Simulation summary

Calculations on the lanthanum vacancy (V$_\text{La}$) in hexagonal La$_2$O$_3$ (space group No. 164) (charge 0, spin 1/2, about C1 symmetry, nucleus: La with 7 O at 2.27 to 2.93 Å, 4.74 Å from the atom with the most spin) with DD-PBE0 on HSE06 geometries (remark: a lower, rearranged state exists; the state is in doubt; the isotropic part lacks core polarization) yield a ¹³⁹La isotropic hyperfine coupling constant of 2.70 MHz and an axial component T of the ¹³⁹La A-tensor (A∥ = a$_{iso}$ + 2T) of 0.53 MHz. With r2SCAN+rVV10, we obtain for SiMe3F adsorbed on TiN(111), with a full layer of NH in the places of the next N (associative (non-dissociative) adsorption at 1.08 nm⁻²) (remark: not checked against measurements; an idealized termination) an adsorption energy E$_{ads}$ (negative = exothermic) of -0.44 eV. Calculations on substitutional scandium on the hafnium site (Sc$_\text{Hf}$) in baddeleyite-type HfO$_2$ (0 charge state, S = 1/2, symmetry close to C1) with HSE (remark: a lower, rearranged state exists) yield a combined contribution of all hafnium atoms to the net spin magnetisation of -0.03 electrons, a combined contribution of all oxygen atoms to the net spin magnetisation of 1.04 electrons and a combined contribution of all scandium atoms to the net spin magnetisation of -0.01 electrons. With harmonic transition-state theory on optB88-vdW//rev-vdW-DF2, we obtain for the Ta(CH$_3$O)_ads → Ta_ads + CH$_3$O_ads step on the Al-terminated Al$_3$Ta(110) surface (remark: the same calculation in rev-vdW-DF2 missed its lab check on barriers) a log10 of the forward rate coefficient in s⁻¹ at 200 °C of 1.7, a log10 of the forward rate coefficient in s⁻¹ at 300 °C of 3.4, a log10 of the forward rate coefficient in s⁻¹ at 400 °C of 4.7 and a base-10 logarithm of the per-site reverse rate constant in s⁻¹ at 300 °C and unit coverages of 8.9. Calculations on the gas-phase dissociation BH2I⁻ → BH2⁻ + I with ωB97M-V//ωB97X-D3(BJ) (remark: not checked against measurements; a ground state's spin is unsure) yield an E$_{diss}$ at 0 K of 3.91 eV. With ωB97M-V//ωB97X-D3(BJ), we obtain for Cl-atom loss on electron ionization of gaseous Si(SiCl$_3$)Cl$_2$ (products: Si(SiCl$_3$)Cl⁺ + Cl + 2 e⁻) (remark: not checked against measurements) a thermodynamic threshold energy at 0 K of 11.83 eV. With r2SCAN with semicore states, we obtain for an In atom (bonded to 4 O at 2.01 to 2.07 Å) in a-InGaZnO$_4$ (low density, 4.75 g/cc) (defect-free quenched configuration #2) (remark: such values missed their lab check, which had only other elements; a learned potential made the glass) a ¹¹⁵In quadrupolar coupling constant C_Q of 283 MHz. Calculations on the band of the antisymmetric Mo-F stretch of F bonded to Mo (the lower in wavenumber of 2 such; 2 modes per cell) at the reacting site after the step O-MoF5* + H2O → O-MoF4(OH)* + HF (earlier: MoF6 binds at O-H and loses F as HF) on α-Al$_2$O$_3$(0001) (hydroxylated, bridging OH: 15.3 nm⁻²) (slab model with a cell area of 1.4 nm²) with rev-vdW-DF2 (remark: not checked against measurements; the product may have lower forms; less sure, as it couples to atoms that were held) yield an IR band intensity per simulation cell (electric field along the surface normal) of 37 km/mol. Calculations on an interstitial platinum atom (Pt$_\text{i}$) in β-SiC with r2SCAN with HSE06 band edges (remark: a lower state may be missing; such peaks were too low in GaN) yield an emission peak energy for radiative electron capture in charge state +2 of 0.76 eV. Calculations on the gas-phase reaction CoCl2(tmeda) + HF → CoFCl(tmeda) + HCl (tmeda: tetramethylethylenediamine) with ωB97M-V//PBE0-D3(BJ) (remark: not checked against measurements; the saddle lies below the separated products; the barrier from the reactants' complex may be much higher) yield an enthalpy of activation, ΔH‡, at T = 298 K for a single step, with separated reactants as the zero of enthalpy of 7.3 kJ mol⁻¹, a ΔG‡ (298 K, 1 bar), one step, relative to separated reactants of 52 kJ mol⁻¹, a ΔG‡ (500 K, 1 bar), one step, relative to separated reactants of 83 kJ mol⁻¹ and a ΔG‡ (700 K, 1 bar), one step, relative to separated reactants of 114 kJ mol⁻¹. Calculations on a struck Ge lattice atom in SiGe (space group No. 216) (E$_{recoil}$ = 17.2 eV, single run, T = 0 K, N = 144 atoms, CN = 4 (Si), PKA direction [-0.08 -1 -0.75], 33° off the PKA→Si bond vector, impact parameter b = 0.6 Å to Ge 3.9 Å ahead) with r2SCAN molecular dynamics yield a displacement of the primary knock-on atom from its lattice site at 663.88 fs of 1.17 Å. Calculations on an O atom (bonded to 1 Ga and 3 Zn; 3.69 Å from the defect) at interstitial H (charge +1; as a hydroxyl; nearest metals Zn at 2.5 Å, Zn at 2.5 Å, Zn at 2.7 Å, Zn at 2.9 Å and Zn at 3.2 Å) in a-Ga-Zn-O (cation ratio Ga:Zn = 1:2) with LAK on r2SCAN geometries (remark: such values missed their lab check; a learned potential made the glass; includes a lasting rearrangement of the glass) yield a NQCC C_Q for ¹⁷O of -1.62 MHz. With ωB97M-V//ωB97X-D3(BJ), we obtain for gaseous Mn(MeCp)(CO)3 (name: tricarbonyl(methylcyclopentadienyl)manganese) a proportion of Mn 3d character in the vertically ionised molecular orbital of 70 %, a proportion of C 2p character in the vertically ionised molecular orbital of 16 %, a proportion of O 2p character in the vertically ionised molecular orbital of 12 % and a r.m.s. radius of the orbital that loses an electron on vertical ionisation of 1.5 Å. Calculations on the N_O defect in a-In-Ga-O (In/Ga = 2/1) (at an O site with original In–O bond lengths of 2.14, 2.16, 2.20 and 2.38 Å) with HSE (remark: a learned potential made the glass; not checked against measurements, and a related check on crystals missed; one site in one model) yield an incorporation energy of ½N$_2$ into the O vacancy (initial charge 0, final charge -1, Fermi energy at the CBM, negative if exothermic) of 0.59 eV and an incorporation energy of ½N$_2$ into the O vacancy (initial charge +2, final charge -1, Fermi energy at the CBM, negative if exothermic) of 0.35 eV. Calculations on the gas-phase reaction TaBr5 + H2O → TaBr4(OH) + HBr with CCSD(T)//PBE0-D3(BJ) (remark: not checked against measurements; the barrier from the reactants' complex may be much higher) yield an enthalpy of activation, ΔH‡, at T = 298 K for a single step, with separated reactants as the zero of enthalpy of 10.8 kJ mol⁻¹. Calculations on the potassium–vanadium neutral-atom pair in isolation (lowest electronic state found, unrestricted calculation) with scalar-relativistic r2SCAN yield a ⟨S^2⟩ at 1.8 Å separation of 6.14, a ⟨S^2⟩ at 2 Å separation of 12, a ⟨S^2⟩ at 2.2 Å separation of 12, a ⟨S^2⟩ at 2.4 Å separation of 6.10 and a ⟨S^2⟩ at 2.6 Å separation of 6.11.